Simulation summary

| Compound | Symmetry | Case | Theory | Minimum optical phonon frequency ω$_{min}$ at the Γ point (imaginary modes negative) [cm⁻¹] |
|---|---|---|---|---|
| orthorhombic ordered InP$_{0.4}$Sb$_{0.6}$ | Immm | - | PET-MAD-S 1.6 (machine-learned potential) | -60.91 |
| CdBr2 | - | sheet | BLYP | 62.09 |
| trigonal Zr$_{3}$Si$_{5}$C$_{8}$ | P3m1 | - | MACE-MPA-0 (machine-learned potential) | -65.05 |
| CsRbLi2SnO4 | P-1 | - | MACE-MPA-0+D3(BJ) (machine-learned potential) | 55.33 |
| rhombohedral RbIrF$_{6}$ | R$\bar{3}$m | - | SevenNet-0 (machine-learned potential) | -39.22 |
| orthorhombic In$_{7}$Pb$_{5}$ | Pmm2 | - | PET-MAD-S 1.6 (machine-learned potential) | 12.86 |
| Ca4Ir2RhPtN4 | Fmmm | - | PET-OMat-S (machine-learned potential) | 62.02 |
| tetragonal Ag$_{2}$InGaTe$_{4}$ | I$\bar{4}$2m | - | PBEsol | 33.67 |
| tetragonal Zn$_{3}$Be$_{2}$S$_{4}$Se | I$\bar{4}$m2 | - | SevenNet-l3i5+D3(BJ) (machine-learned potential) | 70.77 |
| rhombohedral KNa$_{2}$YCl$_{6}$ | R3 | - | MACE-MPA-0 (machine-learned potential) | 62.72 |
| trigonal KTlHg$_{2}$Sb$_{2}$ | P$\bar{3}$m1 | - | r2SCAN | 17.94 |
| tetragonal Ta$_{4}$NbC$_{4}$ | I4/m | - | MACE-MPA-0 (machine-learned potential) | 115.0 |